Computed values

PBE+D3(BJ) gives Li₃Ag₃I₅Br (P3m1, #156) a theoretical lowest direct band-gap energy E_dir of 1.617 eV.
GFN1-xTB (tight binding) gives AlB₅N₆ (P6̄2m, #189) (+3% uniaxial strain along [1-100], other dimensions held) (remark: doubtful) a harmonic average of the effective mass of holes over crystal directions of 1.520 m_e.
PET-MAD-S 1.6 (machine-learned potential) predicts that HfWMo₂N₄ (P2/m, #10) (at 2 GPa) has a cell volume per atom of 10.4 Å^3/atom.
DFT (r2SCAN) predicts that CaHgBi (F4̄3m, #216) has a lowest q = 0 optical phonon frequency ν_opt (minus sign if imaginary) of 80.52 cm⁻¹.
DFT (LDA) gives full-Heusler TiAlRu₂ an electronic density of states near the Fermi level (within about 0.2 eV) of 0.862 states/eV per atom and a Fermi velocity averaged over the Fermi surface of 3.460 10⁵ m/s.
DFT (PBE) predicts that AgAuSn₂ (P3̄m1, #164) (on the lattice of AgCuSn2) has a ρλ figure of merit for basal-plane transport of 9.361 10⁻¹⁶ Ω m² and a c-axis resistivity–mean free path product of 12.46 10⁻¹⁶ Ω m².
DFT (PBEsol) predicts that Ni₃Co₃Al₂ (P6̄m2, #187) has a formation energy per atom of -0.29 eV per atom.
vdW-DF-C09 predicts that Cs₂HgSe (Fm3̄m, #225) has a formation energy per atom of -0.96 eV per atom.